{"formula": "dissociation of adsorbed SiH3N(CH3)2 into adsorbed SiH2N(CH3)2 and H on the Co-covered, Si-terminated CoSi2(111) surface (5.4 Co nm⁻²)", "case": "periodic surface cell of 1.12 square nanometres", "xc": "r2SCAN+rVV10//rev-vdW-DF2", "remark": "the same calculation in rev-vdW-DF2 missed its lab check on clean surfaces' barriers; may include the slab's own magnetism; no saddle was found on the path; the top lies below the separated reactants or products", "peak energy of the proposed reaction pathway with respect to the gaseous reactant [eV]": -3.09}
{"formula": "the reaction HI* → H* + I* on Ir(111) precovered with 2.9 CH2CHCH2 per nm²", "case": "1.03 nm² cell", "xc": "RPBE//rev-vdW-DF2", "remark": "any barrier to entering the layer is left out; no saddle, as the path falls straight to the products", "peak energy of the proposed reaction pathway with respect to the gaseous reactant [eV]": 0.27}
{"formula": "reaction Si2H6* → SiH3SiH2* + H* on Si-terminated NbSi2(10-12) precovered with 7.8 CH3O per nm²", "case": "periodic surface cell of 1.53 square nanometres", "xc": "r2SCAN+rVV10//rev-vdW-DF2", "remark": "the same calculation in rev-vdW-DF2 missed its lab check on clean surfaces' barriers; the surface itself rearranges; the barrier may be far too high, as the top wasn't joined to the reactant; no saddle, as the path falls straight to the products", "peak energy of the proposed reaction pathway with respect to the gaseous reactant [eV]": 0.86}